Calculated properties

Q: What does PW91+U give for LaGd3Pt4Bi4 in P-43m, cubic?
A: The highest spin moment of any atom is 6.897 μ_B.

Q: What does HSE06@PBE give for a Ga2AlAs2Sb(100) slab in Pmn21, orthorhombic (4.1 Å film)?
A: The theoretical energy band gap is 2.18 eV.

Q: What does r²SCAN give for a (11-20) film of ThPb (about 9 Å thick, with In for the outermost Pb)?
A: The vacuum work function is 3.17 eV.

Task: estimate the PET-OMat-S (machine-learned potential) result for HfZrN2 in I41/amd.
Answer: C44 103.2 GPa, Poisson's ratio from the Hill-averaged bulk and shear moduli 0.269, polycrystalline P-wave velocity 6.367 km s⁻¹, aggregate shear-wave velocity VS 3.579 km s⁻¹ and elastic Debye temperature θD 519.3 K

Q: What does LDA give for Cd3Hg2S2Te3 in Cm?
A: The formation enthalpy is -0.34 eV/atom.

Task: estimate the vdW-DF-C09 result for In_{Ga}^{×} in Li3InGa in R3m, rhombohedral (35-atom cell, from the pure elements) (remark: doubtful: it includes the strain energy of another functional's geometry).
Answer: defect formation enthalpy ΔHf 0.09 eV

Task: estimate the MACE-MPA-0+D3(BJ) (machine-learned potential) result for Zn6SeTe5 in P3m1, trigonal.
Answer: isotropic shear modulus μ (Hill approximation) 19.38 GPa, polycrystalline Young's modulus (Hill) 51.63 GPa, C11 78.67 GPa, C12 42.89 GPa, C13 30.13 GPa and C33 98.40 GPa

Q: What does GGA-PBEsol give for a rutile-type calcium bromide(001) slab (4.4 Å film)?
A: The electron affinity is 2.05 eV.